First-principles data

Formula  Symmetry  System  Functional  Remark  Result
3C-SiC  -  defect pair of a C-on-Si antisite and a H interstitial, 3C polytype, charge +1, C3v symmetry, local vibrational mode: the 3rd highest of 4, mostly of atoms other than the defect's H and C, in a phonon gap  HSE06 at r2SCAN's lattice  its lab check passed, but had no case like this  harmonic frequency calculated in the 90-atom host supercell with one k-point 675 cm^-1
Ir(111)-(2×2)-O (fcc hollow, 1/4 ML)  -  band of the bend of CH bonded to two C and Ru (mixed with the bend of OH bonded to two Ir; the 7th highest in wavenumber of 7 such; one mode per cell) at the reacting site after the step RuCp2 → C10H9Ru* + H* (RuCp2 dissociates at a C-H bond of a ring), computational cell 1.0 nm² in area  DFT (PBEsol)  such values missed their lab check in r2SCAN+rVV10; the product may have lower forms  vibrational frequency in the harmonic approximation 789 cm^-1
B4 ZnO  -  defect pair of Ag on the Zn site and a Li interstitial, charge +1, Cs symmetry, local vibrational mode: the 2nd highest of 5  RPBE at r2SCAN's lattice  its lab check passed, but had no case like this; may lie within the host's longitudinal optical band  vibrational frequency in the harmonic approximation 593 cm^-1
clean Mo(110)  -  band of the bend of CH bonded to two C and Mo (mixed with the C-C stretch of CH bonded to two C and Mo; the higher in wavenumber of 2 such; one mode per cell) at the reacting site after the step RuCp2 → Ru(C5H5)* + C5H5*, computational cell 1.1 nm² in area  r2SCAN+rVV10  such values missed their lab check in r2SCAN+rVV10; the product may have lower forms  vibrational frequency in the harmonic approximation 1352 cm^-1
zinc-blende ZnS(110), with one H2S for each top Zn, a third of them split into SH and H  -  band of the rock of CH3 bonded to Si (mixed with the antisymmetric Si-C stretch of CH3 bonded to Si; the 2nd highest in wavenumber of 3 such; 2 modes per cell) at the reacting site after the step S-H* + SiMe3(NMe2) → S-SiMe3* + HNMe2, 1.2 nm² cell  rev-vdW-DF2  the product may have lower forms  intensity-weighted ⟨ν̃_harm⟩ 758 cm^-1
β-Si3N4(0001) surface terminated with 6.0 NH2 and 6.0 NH per nm²  -  band of the O-C stretch of CH3 bonded to O (2 modes per cell) at the reacting site after the step N-H* + Si(nPr)(OMe)3 → N-Si(nPr)(OMe)2* + MeOH, computational cell 1.5 nm² in area  rev-vdW-DF2  such values missed their lab check in r2SCAN+rVV10; the product may have lower forms  intensity-weighted ⟨ν̃_harm⟩ 1065 cm^-1
Q³ α-cristobalite SiO2(101) surface (4.9 SiOH nm⁻²)  -  band of the antisymmetric C-H stretch of CH3 bonded to Si (6 modes per cell) at the reacting site before the step O-SiMe3* + SiH(NMe2)3 → O-SiH(NMe2)2* + SiMe3(NMe2) (earlier: SiMe3(NMe2) binds at O-H and loses NMe2 as HNMe2), computational cell 1.6 nm² in area  r2SCAN+rVV10  such values missed their lab check in r2SCAN+rVV10  intensity-weighted ⟨ν̃_harm⟩ 3094 cm^-1; anharmonic wavenumber estimated from a Morse potential 2968 cm^-1; harmonic wavenumber ν̃ of the deuterated analogue (D instead of H) 2288 cm^-1
wurtzite GaN  P63mc  B on Ga's site next to Mn on Ga's site, charge -1, C1 symmetry, local vibrational mode: the 5th highest of 7, in a phonon gap  DFT (r2SCAN)  its lab check passed, but had no case like this  vibrational frequency in the harmonic approximation 466 cm^-1; harmonic local-mode frequency with boron-10 substituted for the defect's boron-11 atom 471 cm^-1
hydroxylated monoclinic HfO2(-111), with 2.3 terminal OH and 2.3 bridging OH per nm²  -  band of the O-H stretch of OH bonded to Hf (one mode per cell) at the reacting site before the step O-H* + SiCl4 → O-SiCl3* + HCl, 1.3 nm² cell  rev-vdW-DF2  such values missed their lab check in r2SCAN+rVV10  vibrational frequency in the harmonic approximation 3684 cm^-1
hydroxylated α-Al2O3(0001), with 15.3 bridging OH per nm²  -  band of the bend of OH bonded to two Al (the 5th highest in wavenumber of 7 such; 2 modes per cell) at the reacting site before the step O-H* + (O)2MoF4* → (O)3MoF3* + HF (earlier: MoF6 binds at O-H and loses F as HF, then the grafted group loses F as HF to another O-H), 1.4 nm² cell  rev-vdW-DF2  such values missed their lab check in r2SCAN+rVV10; less sure, as it couples to atoms that were held  intensity-weighted ⟨ν̃_harm⟩ 782 cm^-1
clean Ru(0001)  -  band of the antisymmetric Mo-Cl stretch of Cl bonded to Mo and Ru (one mode per cell) at the reacting site after the step MoCl3* → MoCl2* + Cl* (earlier: MoCl5 dissociates at its bond to Cl, then the fragment gives Cl to the face), computational cell 1.0 nm² in area  r2SCAN+rVV10  such values missed their lab check in r2SCAN+rVV10; other bonds also changed, which the equation doesn't show; the product may have lower forms  vibrational frequency in the harmonic approximation 352 cm^-1
otherwise H-saturated Si(110) surface  -  band of the rock of SiH2 bonded to Cl and Ge (one mode per cell) at the reacting site after the step SiH2Cl2(g) → SiH2Cl* + Cl* (at two bonded surface atoms (bare Si and bare Ge)), computational cell 1.3 nm² in area  DFT (PBEsol)  the product may have lower forms  vibrational frequency in the harmonic approximation 443 cm^-1
amorphous InGaZnO4 with 6.9 OH per nm²  -  band of the symmetric C-H stretch of CH3 bonded to Al (one mode per cell) at the reacting site before the step O-AlMe(OiPr)* + H2O → O-Al(OH)(OiPr)* + CH4 (earlier: AlMe2(OiPr) monomer binds at O-H and loses Me as CH4), 1.2 nm² cell  r2SCAN+rVV10  such values missed their lab check in r2SCAN+rVV10; one small patch, and a learned potential made the glass  vibrational frequency in the harmonic approximation 3003 cm^-1; anharmonic wavenumber estimated from a Morse potential 2875 cm^-1; harmonic wavenumber ν̃ of the deuterated analogue (D instead of H) 2157 cm^-1
clean Rh(111)  -  band of the bend of CH bonded to two C and Rh (the 5th highest in wavenumber of 6 such; 2 modes per cell) at the reacting site after the step RuCp2 → Ru(C5H5)* + C5H5*, computational cell 1.0 nm² in area  DFT (PBEsol)  such values missed their lab check in r2SCAN+rVV10; the product may have lower forms  intensity-weighted ⟨ν̃_harm⟩ 861 cm^-1
clean Cu(111)  -  band of the rock of CH3 bonded to Si (the highest in wavenumber of 3 such; 3 modes per cell) at the reacting site after the step SiMe3(NMe2) → SiMe3* + NMe2*, computational cell 0.9 nm² in area  r2SCAN+rVV10  such values missed their lab check in r2SCAN+rVV10; the product may have lower forms  intensity-weighted ⟨ν̃_harm⟩ 831 cm^-1; harmonic wavenumber ν̃ of the deuterated analogue (D instead of H) 672 cm^-1
2H-WSe2  -  defect pair of Cl on the Se site and O on the Se site, 2H polytype, at the measured lattice, charge +1, C3v symmetry, local vibrational mode: the 3rd highest of 4  hybrid DFT (HSE06)  may lie within the host's longitudinal optical band  vibrational frequency in the harmonic approximation 326 cm^-1